Task: estimate the PET-OMAD-S (machine-learned potential) result for ZrN (P6_3/mmc) (under biaxial strain of +1.6% in the (0001) plane).
Answer: elastic strain energy 9.243 meV atom⁻¹ and ⟨σ_∥⟩ (tension positive) 7.845 GPa

Q: What does PBE+D3(BJ) give for In3GaTeSe3 (Pm)?
A: The lowest optical phonon frequency at Γ (imaginary shown as negative) is 38.18 1/cm.

Q: What does DFT-PBEsol give for GaAlAsSb (R3m) (under biaxial strain of -1.5% in the (0001) plane) (remark: doubtful: the gap is so narrow that the bands may be inverted)?
A: The hole effective mass (harmonic mean over directions) is 0.121 m_e.

Q: What does DFT-PBEsol give for Zr3HfO8 (Pmm2) (+1.5% uniaxial strain parallel to [100])?
A: The electron effective mass is 0.78 m_e.